Computed values

## hexagonal TiPtGe (space group #187)
DFT (PBEsol) results
remark: without LO-TO splitting
highest-frequency Γ mode without LO–TO splitting: 248 cm-1

## tetragonal LaMo₂Ge₂C (space group #123)
r2SCAN meta-GGA results
remark: without LO-TO splitting
highest-frequency Γ mode without LO–TO splitting: 484 cm-1

## spinel nickel orthogermanate, at 12 GPa
r2SCAN meta-GGA results
remark: without LO-TO splitting
highest-frequency Γ mode without LO–TO splitting: 793 cm-1

## tetragonal BaFe₂C₂ (space group #139), -1.5% biaxial strain in the (001) plane
SOGGA results
remark: without LO-TO splitting
highest-frequency Γ mode without LO–TO splitting: 658 cm-1

## In2CdF4 (space group I4/mmm), +1.2% biaxial strain in the (001) plane
r2SCAN+rVV10 results
remark: without LO-TO splitting
highest-frequency Γ mode without LO–TO splitting: 366 cm-1

## Pt2Mo-type VNi₂, +3% uniaxial strain along [001], other dimensions held
DFT (PBEsol) results
remark: without LO-TO splitting
highest-frequency Γ mode without LO–TO splitting: 266 cm-1

## rhombohedral Zr₂SnN (space group #166)
r2SCAN meta-GGA results
remark: without LO-TO splitting
highest-frequency Γ mode without LO–TO splitting: 512 cm-1

## rhombohedral Ga₇As₄Sb₃ (space group #160), at 4 GPa
MACE-MPA-0 (machine-learned potential) results
remark: without LO-TO splitting
highest-frequency Γ mode without LO–TO splitting: 260 cm-1

## trigonal Sn₃S₂Se₄ (space group #164), +3% biaxial strain in the (0001) plane
DFT-LDA results
remark: doubtful: it relaxed to a cell whose proportions differ from the given one's by over 8%; without LO-TO splitting
highest-frequency Γ mode without LO–TO splitting: 291 cm-1

## rhombohedral GaAlAsSb (space group #160)
r2SCAN meta-GGA results
remark: without LO-TO splitting
highest-frequency Γ mode without LO–TO splitting: 365 cm-1

## OsSi4Sb4 (space group P1)
r2SCAN meta-GGA results
remark: without LO-TO splitting
highest-frequency Γ mode without LO–TO splitting: 412 cm-1

## LaAuS2 (space group Pmma)
HISS results
remark: without LO-TO splitting
highest-frequency Γ mode without LO–TO splitting: 355 cm-1

## monoclinic Ca₃Tl₃SeS₂Cl₃ (space group #8), +2% uniaxial strain along [100], other dimensions held
rVV10 results
remark: without LO-TO splitting
highest-frequency Γ mode without LO–TO splitting: 236 cm-1

## tetragonal MgYScPt₂ (space group #119), +1.5% biaxial strain in the (001) plane, other dimensions held
HSE06 hybrid DFT results
remark: without LO-TO splitting
highest-frequency Γ mode without LO–TO splitting: 331 cm-1

## fluorite-type nickel disilicide
HSE12s results
remark: without LO-TO splitting
highest-frequency Γ mode without LO–TO splitting: 335 cm-1

## ruthenium metal (Ru), +3% uniaxial strain along [11-20], other dimensions held
GFN1-xTB (tight binding) results
remark: without LO-TO splitting
highest-frequency Γ mode without LO–TO splitting: 186 cm-1

## Sc4PSb3 (space group Cmmm)
DFT (PBEsol) results
remark: without LO-TO splitting
highest-frequency Γ mode without LO–TO splitting: 271 cm-1

## trigonal W₄S₃Se₅ (space group #156), -1.2% biaxial strain in the (0001) plane
rVV10 results
remark: without LO-TO splitting
highest-frequency Γ mode without LO–TO splitting: 399 cm-1

## Cd2HgBe2Se5 (space group R3m)
DFT (PBEsol) results
remark: without LO-TO splitting
highest-frequency Γ mode without LO–TO splitting: 533 cm-1

## In2As (space group P63/mmc)
DFT (PBEsol) results
remark: without LO-TO splitting
highest-frequency Γ mode without LO–TO splitting: 130 cm-1

## monoclinic Sr₂NiI₆ (space group #12)
r2SCAN+rVV10 results
remark: without LO-TO splitting
highest-frequency Γ mode without LO–TO splitting: 218 cm-1

## trigonal In₃N₂P (space group #156)
SevenNet-0 (machine-learned potential) results
remark: without LO-TO splitting
highest-frequency Γ mode without LO–TO splitting: 478 cm-1

## Na3Sr3AsSb2 (space group P-62m), at 6 GPa
HSE06 hybrid DFT results
remark: without LO-TO splitting
highest-frequency Γ mode without LO–TO splitting: 241 cm-1

## tetragonal YRu₂P₂ (space group #139)
DFT (PBEsol) results
remark: without LO-TO splitting
highest-frequency Γ mode without LO–TO splitting: 437 cm-1